Simulation summary

compound	symmetry	theory	result
Ga4YbGe2	I4cm	DFT-r2SCAN	CIELAB lightness 83; CIE a* 1; b* 0.00; metric chroma C*_ab 1
SrPb2S3	Immm	r2SCAN+rVV10	average electron effective mass 0.34 m_0
In3Zn3Hf2	Pmmm	DFT-r2SCAN	bulk modulus B 102 GPa
AlNi6Cr	P4/mmm	DFT-r2SCAN	interband imaginary permittivity ε″ at 3 eV 14; interband imaginary permittivity ε″ at 5 eV 6.0